DFT results

Ru (0001) [R-3m], 10.7 Å thin film by optB86b-vdW -> workfunction 5.23 eV; vs lab value: Ru (P63/mmc): work function 5.52 eV (single crystal, (0001) face, photoemission)